{"formula": "InSbSe₃", "sg": "No. 43", "xc": "r²SCAN+rVV10", "ΔH_f [eV per atom]": -0.48}